First-principles data

B1 MgO, iron on the magnesium site (Fe_Mg), charge 0, spin 2, about C2h symmetry, nucleus: Mg with 6 O at 2.09 to 2.10 Å, 4.22 Å from the atom with the most spin, mean of 2 alike
functional: DD-PBE0 on HSE06 geometries
CQ(²⁵Mg): -0.22 MHz
net unpaired spin inside the atomic Voronoi polyhedron: 0.003 electrons